DFT results

1. ordered GaP0.375As0.625 in P2, uniaxial strain ∥ [100]: -1.5%: DFT (r2SCAN) largest P–ligand distance in the first coordination shell 2.381 Å, mean lateral strain ε_lat 0.330 %